Simulation summary

Fe4Rh2Ir3 (space group C2/m, no. 12) by r²SCAN => states at Fermi level with spin-orbit coupling 0.64 per eV per atom, cohesive energy with spin-orbit coupling 5.47 eV/atom
Y4SbTeSe2 (space group P2/m, no. 10) by r²SCAN+rVV10 => states at Fermi level with spin-orbit coupling 0.40 per eV per atom
La4IrPtI2 (space group P2/m) by r²SCAN+rVV10 => states at Fermi level with spin-orbit coupling 0.65 per eV per atom
Sr2ScTeO6 (space group R-3, no. 148) by r²SCAN => states at Fermi level with spin-orbit coupling 0.30 per eV per atom
Sr2Ir3Zn9 (space group C2/c) by r²SCAN => states at Fermi level with spin-orbit coupling 0.42 per eV per atom
CaHf4Rh5 (space group P4/mmm, no. 123) by r²SCAN => states at Fermi level with spin-orbit coupling 0.62 per eV per atom, cohesive energy with spin-orbit coupling 6.11 eV/atom
CaAu2 (space group Imma) by r²SCAN => states at Fermi level with spin-orbit coupling 0.31 per eV per atom
AcAlIO6 (space group P312, no. 149) by r²SCAN => states at Fermi level with spin-orbit coupling 0.08 per eV per atom
HfVCo (space group Amm2, no. 38) by r²SCAN => states at Fermi level with spin-orbit coupling 0.82 per eV per atom, cohesive energy with spin-orbit coupling 5.29 eV/atom
NdScSb (space group I4/mmm, no. 139) by r²SCAN+rVV10 (remark: 4f levels left out) => states at Fermi level with spin-orbit coupling 0.88 per eV per atom
Sr2CuTaS5 (space group Cmc21) by r²SCAN => states at Fermi level with spin-orbit coupling 0.09 per eV per atom
HfZr3Sn2 (space group P-4m2) by r²SCAN => states at Fermi level with spin-orbit coupling 0.66 per eV per atom